Simulation summary

SiHCl₃(a) → SiHCl₂(a) + Cl(a) on Si-terminated t-MoSi₂(112) predosed to a coverage of 19.4 Mo atoms/nm² (1.24 nm² cell) was studied in r²SCAN+rVV10//rev-vdW-DF2 (remark: the same calculation in rev-vdW-DF2 missed its lab check on clean surfaces' barriers; no saddle was found on the path; it binds differently on the clean surface; further bonds break past the saddle), where its difference in the proposed energy profile's maximum, precovered minus clean surface, with the gas phase as energy zero equals -1.35 eV.